formula & case & functional & remark & Bader charge on the reacting H atom in the transition state [e] \\
\hline
Ru(0001) surface covered by disordered RuO2 with 3.8 OH/nm² (Ru native-oxide model) & reaction C5H7O2* + H2O → Hacac + OH* at a full inhibitor layer of acetylacetone (enol) (bound by Hacac + OH* → C5H7O2* + H2O; 2.5 per nm²), A = 1.57 nm² per cell & r²SCAN+rVV10 & an unconfirmed saddle; one patch of a glass that a learned potential made; the saddle covers only an earlier part of the step & 0.60 \\